DFT results

formula & space group & functional & result \\
\hline
SrCrTeO$_6$ & C2 & r2SCAN+U+rVV10 & volume 13.4 Å^3/atom \\
TiAs2 & Pnma & DFT (r2SCAN) & ΔH$_f$ -0.69 eV per atom \\
W$_3$FeB$_3$ & Cmcm & DFT (r2SCAN) & net magnetization 0.22 μB per atom \\
La$_3$EuIr$_2$Si$_6$ & P6/mmm & DFT (r2SCAN) & ρ 7.20 g/cc; energy relative to competing phases 1 meV per atom; cohesive energy 5.63 eV per atom; density of states at the Fermi level 0.38 per eV per atom \\